First-principles data

Q: What does AM05 give for In3Fe2 in #164?
A: The net spin moment is 0.85 Bohr magnetons per atom.

Task: estimate the HSE result for Cu3CaO4 in #65 (remark: doubtful).
Answer: net spin moment 0.12 Bohr magnetons per atom

Task: estimate the DFT-LDA result for Ga4CoSc5 in #123 ((001) biaxial strain, ε∥ = -3%, ε⊥ = 0).
Answer: net spin moment 0.03 Bohr magnetons per atom

Task: estimate the r²SCAN result for Fe9Hf2Sc in #166 (under uniaxial strain of -4.5% in the [0001] direction).
Answer: net spin moment 1.47 Bohr magnetons per atom